Calculated properties

When CoKS₂ (R3m) is calculated with DFT-HSE06, the computed min. direct gap is 2.701 eV and the harmonic average of the effective mass of holes over crystal directions is 0.964 mₑ.
When Al3BN2P2 (P-4m2) is calculated with DFT-HSE06, the computed min. direct gap is 1.158 eV.
When SnGe₃Se₃Te (Pm) (biaxially strained by -0.8% in the (001) plane) is calculated with LC-ωPBE, the computed min. direct gap is 4.444 eV.
When Cd₃Mg₂S₅ (R3̄m) (biaxially strained by +2% in the (101̄0) plane) is calculated with DFT-HSE06, the computed min. direct gap is 2.309 eV.